Calculated properties

When a surface Co atom (bonded to 9 Co, and to C of the adsorbate; 0.1 Å above the adsorbate-free surface's top heavy atom; one of 3 alike) beside the adsorbed product of the step InMe3 → InMe2* + Me* on bare Co(0001) (coverage 1.19 per nm²) is calculated with RPBE ΔSCF on r2SCAN+rVV10 geometries (remark: its lab check passed, but had no case like this; the product may have lower forms; about the mean of a spin-split line), the ΔBE(Co 2p3/2) vs. the substrate peak is -0.13 eV.